wurtzite AlN with Ga on 8.33% of the cation sites and La on 8.33% of the cation sites, stress-free, one quasi-random Al40Ga4La4N48 cell, lowest unconstrained path found for polarization reversal in 48 formula units by HSE06 on r2SCAN+rVV10 geometries → theoretical E_gap (at the transition state) 3.57 eV
a shorted capacitor of polar (Pca21) Hf0.5Zr0.5O2 (111) between Ru(0001) electrodes, 6 cation planes thick, ordered alloy, hcp Ru strained to fit the film, abrupt single-domain model, polarization counted from cubic fluorite, with Ta in place of the metal of the electrode's first plane at its top interface, polarized toward the top interface by LDA on r2SCAN+rVV10 geometries (remark: not checked against measurements; the film became distorted at an interface) → out-of-plane electric field in the film (negative when opposite to the polarization) -3.2 MV/cm
Si-Ge bond oxidation by H2O2 + F⁻ (aqueous, SiGe cluster model SiH2(OH)-GeH3), multi-step oxidation pathway, 3 extra explicit waters, 1 mol L⁻¹ pre-associated etchant by ωB97M-V/SMD//B3LYP-D4 (remark: this method missed its lab check) → G_rel of the product complex (25 °C, reference: infinitely separated reactants) -447.4 kJ mol⁻¹
zinc-blende GaSb in F-43m, Cr on Ga's site, in its lowest form at each charge by HSE06 (remark: not checked against measurements) → change in defect formation energy at -1.5% volumetric strain under hydrostatic deformation, charge state -1, Fermi level at the VBM 18 meV, change in defect formation energy at +1.5% volumetric strain under hydrostatic deformation, charge state -1, Fermi level at the VBM -19 meV, formation energy relative to the unstrained crystal at -2% biaxial strain in the (001) plane, most stable orientation, defect charge -1, Fermi energy at the valence band edge -129 meV, formation energy relative to the unstrained crystal at +2% biaxial strain in the (001) plane, most stable orientation, defect charge -1, Fermi energy at the valence band edge -292 meV, change in defect formation energy at -1% strain under uniaxial stress along [110] for charge state -1, most favorable orientation, Fermi level at the VBM -77 meV, change in defect formation energy at +1% strain under uniaxial stress along [110] for charge state -1, most favorable orientation, Fermi level at the VBM -71 meV
a-In–Ga–Zn–O with cation ratio In:Ga:Zn = 4:2:3, O atom (bonded to 1 Ga and 2 Zn; 3.63 Å from the defect) at an O vacancy (charge 0; the missing O was bonded to 2 In and 2 Zn; nearest metals Zn at 1.8 Å, In at 1.9 Å, Zn at 2.1 Å, In at 2.4 Å and Ga at 3.4 Å) by r2SCAN (remark: such values missed their lab check; a learned potential made the glass) → ¹⁷O NMR quadrupolar coupling parameter C_Q 4.54 MHz, η (EFG) 0.81
h-boron nitride in P6_3/mmc, hexagonal, magnesium-on-boron substitution, total magnetic moment 1 μB for q = 0 and 0 μB for q = -1 by HISS (remark: it has rearranged away from the named sites; from an extrapolated curve; such barriers missed their lab check, and real ones can be far lower) → height of the crossing point above the initial-state minimum in the configuration coordinate diagram, hole capture at q = -1 0.88 eV
amorphous GeSe2 network, reaction Ge-Se + NH3 → Ge-NH2 + H-Se of one molecule with one Ge-Se bond, representative scissile bond of 2.35 Å, attacked Ge center 4-fold coordinated by Se, departing Se 2-fold by Ge with a bond angle of 107° by rev-vdW-DF2 on r2SCAN+rVV10 geometries (remark: barely checked against measurements; a learned potential made the glass; probably about 0.2 eV too low, to judge by coupled cluster on molecules; the highest of 2 saddles) → E(TS) − E(free molecule) − E(empty glass) 1.04 eV, activation energy relative to the molecule's lowest-energy state next to the bond 1.12 eV
reaction Ru(Me-amd)2(CO)2* → Ru(Me-amd)(CO)2* + Me-amd* on Ru(0001) precovered with 5.7 NH per nm², 1.59 nm² cell, Me-amd: N,N'-dimethylacetamidinate by optB88-vdW//rev-vdW-DF2 (remark: the same calculation in rev-vdW-DF2 missed its lab check on clean surfaces' barriers; the clean surface was searched harder than the layer; it binds differently on the clean surface) → change in apparent activation energy relative to the clean surface, both measured from the gas phase 1.76 eV
α-aluminium oxide in R-3c, rhombohedral, gallium-on-aluminum substitution paired with a nitrogen-on-oxygen substitution, charge +2, spin 1/2, about C1 symmetry, nucleus: Ga with 5 O at 1.82 to 2.13 Å, part of the defect, 2.64 Å from the atom with the most spin by r2SCAN on HSE06 geometries (remark: the isotropic part lacks core polarization; in a test radical the isotropic part was over 25% off the all-electron value) → gallium-69 contact hyperfine constant -42.5 MHz, dipolar hyperfine coupling T(⁶⁹Ga) (A∥ = A_iso + 2T) 1.88 MHz
Al2O3/Al0.25Ga0.75N(0001), added F atom (bonded to 1 Al at 1.91 Å; 1.4 Å into the Al0.25Ga0.75N from the interface at the Ga face (0001) of Al0.25Ga0.75N) at an N vacancy with added F (charge +2; 1.4 Å into the Al0.25Ga0.75N from the interface at the Ga face (0001) of Al0.25Ga0.75N) in a stack by PBEsol ΔSCF on HSE06 geometries (remark: atoms' shifts narrowly missed their lab check; one small model of the interface; the glass has partly ordered) → F 1s BE referenced to the Al0.25Ga0.75N VBM (calibrated to a single experimental peak) 686.04 eV
copper in Fm-3m, cubic, ordered substitutional alloy with Al occupying 1/16 of the Cu sites, charge-neutral Cu15Al supercell (Im-3m) under uniaxial tensile stress along [110] by RPBE (remark: not checked against measurements; earlier instabilities weren't tested) → tensile σ_ideal (first true-stress peak) 4.27 GPa, engineering tensile strain at peak stress 7.5 %, solute-induced relative change in the host's ideal strength in tension -3.6 %
an extra S atom in amorphous Ti35Al15N50, in one cell, at the highest saddle of the easiest endless path, with nearby atoms N 1.69, Ti 2.28, Ti 2.31, Ti 2.40 Å away by r2SCAN (remark: a learned potential made the glass) → ωim of S in the fixed host, lowest of three modes 75 cm^-1, frequency of the second-lowest of the three sulfur vibrational modes with the host held fixed 342 cm^-1, highest of the three normal-mode frequencies of sulfur in a rigid host 508 cm^-1
c-indium sesquioxide, gallium-on-indium substitution paired with a molybdenum-on-indium substitution, charge +1, spin 1, on the In site with 6 O at a mean 2.18 Å and the In site with 6 O at a mean 2.19 Å, about C1 symmetry, nucleus: In with 6 O at 2.13 to 2.26 Å, 3.38 Å from the atom with the most spin by HSE06 (remark: the isotropic part lacks core polarization) → A_iso(¹¹⁵In) 109 MHz, anisotropic ¹¹⁵In hyperfine interaction constant b (A∥ = a + 2b) 2.19 MHz
amorphous gallium-zinc oxide (1:5 Ga:Zn), O atom (neighbours Zn at 1.95 Å (which has 5 O), Zn at 1.98 Å (4 O), Zn at 1.99 Å (4 O), Zn at 2.02 Å (4 O)), quenched structure 3, no defects, broadening of 1 eV, energy axis shifted so the ZnO peak matches experiment by r2SCAN with a full core hole (remark: such values missed their lab check; a learned potential made the glass) → onset energy of the oxygen K-edge NEXAFS spectrum at the 0.25 Mb level 531.83 eV, normalized first moment of the O K-edge XAS spectrum over 528–548 eV 538.94 eV, O K-edge XAS peak position (1st of 3 peaks) 534.7 eV, absorption peak position E_peak at the O K edge (peak 2 of 3) 539.6 eV, energy position of peak 3 of 3 in the O K-edge absorption spectrum 547.0 eV
indium gallium zinc oxide in P2/m, monoclinic, zinc antisite on the gallium site paired with an oxygen monovacancy, Ga and Zn ordered in rows, charge 0, spin 1/2, on the O site with 2 Ga and 2 Zn at a mean 1.99 Å, about Cs symmetry, nucleus: Zn with 4 O at 1.97 to 2.12 Å, part of the defect, 3.35 Å from the atom with the most spin by HSE06 (remark: this charge is never the stable one; the isotropic part lacks core polarization) → isotropic hyperfine coupling constant of ⁶⁷Zn 58.6 MHz, Zn-67 anisotropic HFCC A_dip (A∥ = A_iso + 2A_dip) 3.70 MHz
indium(III) phosphide, lithium-on-indium substitution, charge -2, Td symmetry, local vibrational mode: the highest of 3, 3-fold degenerate by r2SCAN → mode kinetic energy fraction on the defect Li 0.78, squared amplitude of the normalized mass-weighted eigenvector on a P atom 2.45 Å from the defect Li, largest of 3 such values 0.05, fraction of the mode's kinetic energy on a P atom 2.45 Å from the defect's Li atom (2nd largest fraction among 3 such atoms) 0.05, fraction of the mode's kinetic energy on a P atom 2.45 Å from the defect's Li atom (3rd largest fraction among 3 such atoms) 0.05, fraction of the mode's kinetic energy on a P atom 2.46 Å from the defect's Li atom 0.05